Simulation summary

Sb substituting for Si at the coincidence interface of tetragonal WSi2(110) with N-terminated TiN(111), one solute atom per 0.71 nm², matched at 4:9 surface cells, rotated by 0.2°, TiN strained by 1.2% and 0.4% by RPBE (remark: not checked against measurements; an idealized interface, with no sites tried inside the TiN) -> min E_seg vs. substitutional solute in bulk WSi₂ (E_seg < 0: segregation favored) -1.82 eV
As replacing Si at the (114)[11̄0] STGB in C11b WSi₂, Si substitutional site, 0.7 Å off the boundary plane, 1 solute/0.82 nm² by r2SCAN meta-GGA (remark: not checked against measurements) -> E_seg relative to a substitutional site in bulk WSi₂ (negative if bound) -0.14 eV